DFT results

Formula & Symmetry & Case & Theory & Result \\
\hline
Nb₃As & Pm3̄n & - & r²SCAN & minimum over directions of the phonon-limited resistivity ρ at room temperature (r2SCAN, with SOC correction if any) 68.57 μΩ-cm \\
Zr₃Ga₃C & Fd3̄m & - & r²SCAN & minimum over directions of the phonon-limited resistivity ρ at room temperature (r2SCAN, with SOC correction if any) 127.78 μΩ-cm \\
LiBa2Rh & R3m & - & r²SCAN & minimum over directions of the phonon-limited resistivity ρ at room temperature (r2SCAN, with SOC correction if any) 40.71 μΩ-cm \\
Ca2PdGe3 & P6/mmm & - & r²SCAN & minimum over directions of the phonon-limited resistivity ρ at room temperature (r2SCAN, with SOC correction if any) 25.20 μΩ-cm \\
TiNb₅ & C2/m & spin-orbit: if heavy & r²SCAN & minimum over directions of the phonon-limited resistivity ρ at room temperature (r2SCAN, with SOC correction if any) 52.98 μΩ-cm; ratio of worst-direction to best-direction resistivity in r2SCAN, after any SOC correction 1.39; resistivity due to phonon scattering at 77 K, calculated with Ziman's formula 10.70 μΩ-cm; r2SCAN phonon-limited temperature coefficient of resistivity α at room temperature with any correction for spin-orbit coupling 0.355 % per K; τ_Drude (300 K, r2SCAN, SOC-corrected where applicable) 2.7 fs; plasma energy ħω_p calculated with r2SCAN, including any SOC shift 5.40 eV \\
B2 ScAg & Pm3̄m & - & r²SCAN & minimum over directions of the phonon-limited resistivity ρ at room temperature (r2SCAN, with SOC correction if any) 20.42 μΩ-cm \\
V₃PN & Cmcm & - & r²SCAN & minimum over directions of the phonon-limited resistivity ρ at room temperature (r2SCAN, with SOC correction if any) 52.76 μΩ-cm \\
Ti₄NbN₄ & I4/m & - & r²SCAN & minimum over directions of the phonon-limited resistivity ρ at room temperature (r2SCAN, with SOC correction if any) 32.21 μΩ-cm \\
Sc₃NbPd₁₂ & P4/mmm & - & r²SCAN & minimum over directions of the phonon-limited resistivity ρ at room temperature (r2SCAN, with SOC correction if any) 10.88 μΩ-cm \\
ZrNbNi6 & P-6m2 & - & r²SCAN & minimum over directions of the phonon-limited resistivity ρ at room temperature (r2SCAN, with SOC correction if any) 26.03 μΩ-cm \\
Y4P3 & R-3m & - & r²SCAN & minimum over directions of the phonon-limited resistivity ρ at room temperature (r2SCAN, with SOC correction if any) 21.89 μΩ-cm \\
CaNi₅Si₂ & Immm & - & r²SCAN & minimum over directions of the phonon-limited resistivity ρ at room temperature (r2SCAN, with SOC correction if any) 10.57 μΩ-cm \\
V3Rh2 & I4/mmm & - & r²SCAN & minimum over directions of the phonon-limited resistivity ρ at room temperature (r2SCAN, with SOC correction if any) 38.78 μΩ-cm \\
Y2MgAg3 & P-3m1 & - & r²SCAN & minimum over directions of the phonon-limited resistivity ρ at room temperature (r2SCAN, with SOC correction if any) 49.83 μΩ-cm \\
Y₃P₂Se & C2/m & spin-orbit: if heavy & r²SCAN & minimum over directions of the phonon-limited resistivity ρ at room temperature (r2SCAN, with SOC correction if any) 15.26 μΩ-cm; ratio of worst-direction to best-direction resistivity in r2SCAN, after any SOC correction 1.07; Ziman resistivity ρe-ph at T = 77 K (r²SCAN plus SOC correction, if any) 1.94 μΩ-cm; phonon-limited TCR at room temperature 0.379 % per K; τ_Drude (300 K, r2SCAN, SOC-corrected where applicable) 16.8 fs; plasma energy ħω_p calculated with r2SCAN, including any SOC shift 4.32 eV \\
Sc₃AlB₄ & P6̄m2 & spin-orbit: if heavy & r²SCAN & minimum over directions of the phonon-limited resistivity ρ at room temperature (r2SCAN, with SOC correction if any) 19.47 μΩ-cm; ratio of worst-direction to best-direction resistivity in r2SCAN, after any SOC correction 1.90; Ziman resistivity ρe-ph at T = 77 K (r²SCAN plus SOC correction, if any) 3.13 μΩ-cm; r2SCAN phonon-limited temperature coefficient of resistivity α at room temperature with any correction for spin-orbit coupling 0.410 % per K; τ_Drude (300 K, r2SCAN, SOC-corrected where applicable) 8.1 fs; plasma energy ħω_p calculated with r2SCAN, including any SOC shift 5.11 eV \\